DFT results

PBE+D4 gives a two-dimensional crystal of Sb2SeTe2 in R-3m, no. 166 (layer count 1) (remark: doubtful) an E_vac − E_CBM of 3.25 eV.
PBEsol gives a neutral Ag antisite on the Li site (Ag_Li) in LiAg2Ga in Fm-3m, no. 225 (simulation box of 32 atoms) a DOS within ~0.4 eV of EF of 0.290 states/eV per atom.
HSE06 gives YAgTe2 (100) in P-42_1m, no. 113 (10.4 Å thin film) a calculated bandgap of 1.22 eV.
r2SCAN predicts that the neutral In vacancy (V_In) (site 3 of 3) in InGaTe2 in Pm, no. 6 (simulation box of 24 atoms) has a DOS within ~0.4 eV of EF of 0.337 states/eV per atom.